Computed values

When cyclo-C(CC)CCHCHCH adsorbed on the Al/Ni-terminated NiAl(110) surface is calculated with optB88-vdW//rev-vdW-DF2 (remark: the same calculation in rev-vdW-DF2 missed its lab check), the ΔE_form (ref. CH₄(g) and H₂(g)) is 9.55 eV.
We ran r²SCAN+rVV10 on the band of the umbrella of CH3 bonded to N (mixed with the antisymmetric deformation of CH3 bonded to N; 7 modes per cell) at the reacting site after the step Hf(NMe2)4 → Hf(NMe2)3* + NMe2* on pristine Ru(0001) (in-plane cell area of 1.0 nm²) (remark: such values missed their lab check in r2SCAN+rVV10; the product may have lower forms) and found that its harmonic wave number of the lowest-energy mode in the band is 1401 cm^-1 and its ν̃_harm of the band's highest-wavenumber component is 1446 cm^-1.
We ran HSE06 on r²SCAN geometries on an O atom (neighbours Ga at 1.82 Å (which has 3 O), Ga at 2.10 Å (5 O), In at 2.30 Å (5 O), In at 2.35 Å (6 O); 3.01 Å from the defect) at an O vacancy (charge +1; the missing O was bonded to 1 In and 2 Ga; nearest metals Ga at 1.8 Å, In at 2.1 Å, Ga at 2.6 Å, Ga at 3.4 Å and Ga at 3.7 Å) in amorphous indium gallium zinc oxide with an atomic ratio of In:Ga:Zn = 2:3:1 (remark: a learned potential made the glass; this form is never the stable one in HSE06) and found that its Ns↑ − Ns↓ in the atom's PAW sphere is 0.005 electrons and its p spin population ρp inside the atom's PAW sphere is 0.049 electrons.
When the rupture of the Ge–H bond of the Ge model cluster GeH(GeH₃)F–H by HF(aq) (3 extra explicit H2O, [etchant] = 1 M, associative pathway) is calculated with r²SCAN-D4/SMD//B3LYP-D4 (remark: this method missed its lab check; the change with temperature is unreliable; ωB97M-V's barriers for Ge and SiGe are far above those from measured etch rates), the common logarithm of the transition-state theory (TST) rate per bond per second in 1 molar etchant at 80 °C is -4.1.
When anatase TiO2 with 2 Al for Ti and 1 O vacancy in 16 formula units (one quasi-random cell, stress-free, space group P1, the ideal anatase cell's axes a ≤ b) is calculated with r²SCAN+rVV10 (remark: this method missed its lab check), the soft-mode frequency ωs in the a direction is 275 cm^-1, the soft TO mode frequency for E ∥ b is 275 cm^-1, the soft phonon frequency for polarization along c is 322 cm^-1, the soft-mode fraction of the ionic dielectric tensor component ε_ion,aa is 0.11, the ratio of the soft-mode dielectric strength to the ionic permittivity along b is 0.14 and the relative weight of the soft mode in the phonon part of the permittivity (E ∥ c) is 0.10.
When the gas-phase reaction SeMe(OH) → SeMe + OH is calculated with a collision-limit estimate on PBE0-D3(BJ) (remark: not checked against measurements), the log10 k∞ (s⁻¹), upper bound, 200 °C is -11.6, the log10 k∞ (s⁻¹), upper bound, 300 °C is -6.6 and the log10 k∞ (s⁻¹), upper bound, 400 °C is -3.1.
We ran LAK ΔSCF on r²SCAN geometries on a Zn atom (neighbours O at 1.90, 1.97 and 2.03 Å; H at 1.78 Å; nearest metal Zn at 3.01 Å; 1.78 Å from the defect) at an O vacancy holding two H (charge +2; as one H on metal and a hydroxyl; the missing O was bonded to 3 In and 1 Zn; nearest metals In at 1.8 Å, Zn at 2.0 Å, In at 2.4 Å, In at 2.6 Å and Ga at 3.5 Å) in amorphous InGaZnO₄ (a-InGaZnO₄) (remark: not checked against measurements; a learned potential made the glass; includes a lasting rearrangement of the glass; without the cell's charged background, about 0.2 eV higher per unit of positive charge) and found that its Zn 2p XPS binding energy shift vs. the mean over Zn atoms in the defect-free film is 1.32 eV.
We ran r²SCAN on polar orthorhombic Hf₀.₅Zr₀.₅O₂ with Ce substituting for 6.25% of the cations ((001) film, 0% biaxial strain, one Hf₁₅Zr₁₅Ce₂O₆₄ SQS) (remark: not checked against measurements) and found that its a lattice parameter is 5.286 Å, its b-axis lattice constant is 5.078 Å and its unit-cell dimension along the c axis is 5.107 Å.
When gaseous GaF2(CH3) is calculated with ωB97M-V//r²SCAN+rVV10 (remark: only r2SCAN+rVV10 has a lab check's verdict), the ΔE_dim per dimer, negative when the dimer is bound is -1.78 eV.
We ran LC-ωPBE-D3(BJ)/SMD//B3LYP-D4 on the reaction in which water breaks the Ge-Cl bond of aqueous Ge(OH)₃-Cl (in neat water with 3 additional explicit waters, associative route) (remark: this method missed its lab check) and found that its effective activation Gibbs energy at 25 °C (maximum rise above the lowest preceding minimum, reactants included) is 32.6 kJ mol⁻¹ and its common logarithm of the transition-state theory (TST) rate per bond per second in pure water at 25 °C is 7.1.
When a substrate-free Hf₀.₅Zr₀.₅O₂ film 6 cation layers thick, cut parallel to the (001) plane of the tetragonal P42/nmc crystal (Miller indices referred to a 3.6 × 3.6 × 5.2 Å cell, alternating Hf and Zr planes, 2 HF adsorbed per 26 Å² cell on each surface) is calculated with HSE06 on r²SCAN+rVV10 geometries (remark: not checked against measurements), the polymorph energy of the bulk from which the slab was cut, measured from the monoclinic (P21/c) bulk is 124.3 meV per cation.
We ran r²SCAN+rVV10 on RuAl(110) + 1.0 F/nm² (adsorbed on the bare surface) (surface area of 1.00 nm² per cell) (remark: r2SCAN+rVV10's magnetism here may be an artefact) and found that its avg. Bader partial charge prior to modification, surface Ru binding 1 added F is -1.83 e, its post-modification mean Bader charge of surface Ru bound to 1 added F is -1.52 e, its mean Ru–Al back-bond length before modification, for back bonds that stay intact, surface Ru bonded to 1 of the added F is 2.577 Å and its dbb(Ru–Al), mean over intact back bonds, after modification, surface Ru bonded to 1 added F is 2.608 Å.
We ran DD-RSH-CAM on a Zn atom occupying a Sr lattice site in cubic strontium titanium oxide (remark: the carriers may be the host's own; a charge may not be stable) and found that its maximum stable charge state, q_max is 2 e.
We ran r²SCAN on r²SCAN+rVV10 geometries on the adsorbed product of the step Hf-N-H* + SiH2Cl2 → Hf-N-SiH2Cl* + HCl (earlier: HfCl4 binds at N-H and loses Cl as HCl, then NH3 replaces the grafted group's Cl with NH2, releasing HCl (three times)) on β-Si3N4(0001) with 6.0 NH2 and 6.0 NH per nm² (coverage 0.67 per nm²) (remark: the product may have lower forms) and found that its ΔE_vac relative to the adsorbate-free surface is 1.48 eV.
We ran HSE06-D3(BJ)//r²SCAN+rVV10 on the etch step (*Si)GeCl3 → *SiCl + GeCl2(g) (GeCl2 leaving; once the site has reacted with 2 Cl2) on Si₀.₅Ge₀.₅(100)-(2×1) with one Cl per dimer atom (initial bond lengths at one Ge site: Ge–Cl 2.17, 2.17, 2.17 Å, Ge–Si 2.52 Å, cell area 1.22 nm²) (remark: r2SCAN+rVV10 missed its lab check on barriers; includes the strain of a crowded layer; one random arrangement of the alloy) and found that its activation barrier from an intermediate is 0.21 eV, its transition-state energy relative to the adsorbed products is 0.91 eV and its overall barrier including desorption (largest rise from any state to a later one) is 0.50 eV.
We ran r²SCAN+rVV10 on a free-standing β-Ga₂O₃ (010) slab (C2/m phase) with 7 cation layers (indexed with a = 12.2 Å, b = 3.0 Å, c = 5.8 Å, no adsorbates) (remark: not checked against measurements; it may have no barrier to the lower form; only metastable) and found that its layer-averaged cation Bader charge (cation layer 1, numbered from the side with the higher vacuum level) is 1.88 e, its layer-averaged cation Bader charge (cation layer 2, numbered from the side with the higher vacuum level) is 1.92 e, its layer-averaged cation Bader charge (cation layer 3, numbered from the side with the higher vacuum level) is 1.95 e, its layer-averaged cation Bader charge (cation layer 4, numbered from the side with the higher vacuum level) is 1.96 e, its layer-averaged cation Bader charge (cation layer 5, numbered from the side with the higher vacuum level) is 1.94 e and its layer-averaged cation Bader charge (cation layer 6, numbered from the side with the higher vacuum level) is 1.94 e.